First-principles data

Task: estimate the DFT-r2SCAN result for TiSn4O10 in P-1.
Answer: net magnetic moment μ 0.00 μB/atom

Q: What does r2SCAN+rVV10 give for monoclinic CdHg2Te3 in #9?
A: The shear modulus μ is 13 GPa and the Young's modulus (Y) is 36 GPa.

Task: estimate the DFT-HSE06 result for cubic MoCaBa2O6 in #225.
Answer: calculated minimum direct band gap 3.51 eV

Q: What does DFT-r2SCAN give for monoclinic CAsON2S2F5 in #14?
A: The net magnetic moment μ is 0.00 μB/atom.

Q: What does DFT-r2SCAN give for rhombohedral IrMg3O6 in #148?
A: The shear modulus μ is 70 GPa and the Young's modulus (Y) is 180 GPa.

Q: What does DFT-r2SCAN give for n = 2 Ruddlesden-Popper Ta2LaNa2O7?
A: The ρ is 6.77 g cm⁻³, the E_hull (compound itself excluded from the hull) is 68 meV per atom, the E_coh is 6.44 eV/atom and the total density of states (TDOS) at E_F is 0.10 per eV per atom.

Q: What does PBEsol, with HSE06's band energies give for Cd3AsI3 in Pm (carriers: electrons)?
A: The mobility of electrons along the most favourable axis, calculated with full matrix elements is 310 cm²/Vs, the electron mobility weighted by the density-of-states effective mass to the power 3/2 is 20 cm²/Vs, the electron momentum scattering time is 29 fs, the n-type Seebeck coefficient magnitude predicted by that model for 10¹⁸ carriers/cm³ is 270 μV/K, the relative contribution of acoustic phonons to the resistivity for conduction electrons, to the nearest 5 per cent is 0.00 % and the n-type density-of-states effective mass from HSE06 bands is 0.18 mₑ.

Task: estimate the PET-MAD, by classical dynamics result for orthorhombic Li2SiS3 in #36 (element: Li, temperature: 700, vacancies: 0) (remark: an upper limit).
Answer: log₁₀ of the lithium tracer diffusion coefficient D* (or its upper limit) in the pristine crystal at 700 K, from MD with a universal interatomic potential -8.05 cm²/s and log₁₀ σ_ion of Li (value or upper limit, 700 K, perfect crystal, uMLIP-MD) -3.21 S/cm

Q: What does PBEsol+U+V give for tetragonal FeCuYBaO5 in #99 (element: Fe)?
A: The average linear-response Hubbard U is 6.24 eV, the mean extended Hubbard parameter V for metal–ligand pairs (linear response) is 1.30 eV and the d-orbital contribution to the valence band maximum from PBEsol+U+V is 13 %.

Q: What does r2SCAN+U give for monoclinic V2In2O7 in #12?
A: The B_0 is 133 GPa.

Q: What does rev-vdW-DF2 give for rhombohedral InBi3S6 in #160?
A: The calculated band-gap energy is 0.77 eV.

Q: What does DFT-r2SCAN give for half-Heusler PbAuSc?
A: The E_f is -0.66 eV/atom.

Q: What does DFT-r2SCAN give for the (230) surface plane of orthorhombic Al2ZnGeN4 in #31?
A: The surface energy per unit area is 2.12 J m-2.

Q: What does HSE06 with spin-orbit coupling give for tetragonal In2CuAsS2 in #119?
A: The calculated band-gap energy is 0.66 eV.

Q: What does r2SCAN+DMFT at 600 K with a fixed double counting, paramagnetic give for monoclinic Cr2MoV8 in #12 (double counting: fixed, bands: r2scan, kelvin: 600)?
A: The calculated paramagnetic-phase band gap from dynamical mean-field theory is 0.0 eV, the DMFT mass renormalization is 1.20, the coefficient of the T-linear electronic heat capacity per formula unit in DMFT is 33.7 mJ/(mol K²), the largest long-lived local moment along one axis in paramagnetic DMFT is 0.20 μ_B and the highest DMFT-calculated instantaneous local moment along the quantization axis is 1.89 μ_B.

Task: estimate the DFT-HSE06 result for monoclinic LaLiO2 in #14.
Answer: B (HSE06) 107.5 GPa, HSE06 shear modulus G 53 GPa and elastic modulus E at the HSE06 level 136 GPa